We ran rev-vdW-DF2 on bond cleavage in Mo(NH3)F4* yielding Mo(NH2)F4* and H* on the Mo/N-terminated (001) facet of β-phase Mo2N and found that its r(N···H) of the scissile bond in the transition structure is 1.34 Å, its magnitude of the TS imaginary frequency with the slab atoms held fixed is 1162 cm⁻¹, its net Bader charge of the adsorbate at the transition state is -1.21 e and its ZPVE correction to the forward barrier height is -0.16 eV.
When CHNH2* dissociation to CHNH* + H* at the (10-15) surface of ruthenium is calculated with rev-vdW-DF2, the r(N···H) of the scissile bond in the transition structure is 1.38 Å, the magnitude of the TS imaginary frequency with the slab atoms held fixed is 1263 cm⁻¹, the net Bader charge of the adsorbate at the transition state is -0.50 e and the ZPVE correction to the forward barrier height is -0.20 eV.
We ran rev-vdW-DF2 on the reaction N2H4* → NH2NH* + H* on Ir(111) precovered with 1.2 (MeCp) per nm² (1.61 nm² cell) and found that its r(N···H) of the scissile bond in the transition structure is 1.45 Å, its magnitude of the TS imaginary frequency with the slab atoms held fixed is 1079 cm⁻¹, its net Bader charge of the adsorbate at the transition state is 0.03 e and its ZPVE correction to the forward barrier height is -0.20 eV.
When the reaction CNH* → CN* + H* on Sc/Si-terminated ScSi(010) (axes c < a < b) is calculated with rev-vdW-DF2, the r(N···H) of the scissile bond in the transition structure is 1.45 Å, the magnitude of the TS imaginary frequency with the slab atoms held fixed is 1039 cm⁻¹, the net Bader charge of the adsorbate at the transition state is -1.15 e and the ZPVE correction to the forward barrier height is -0.17 eV.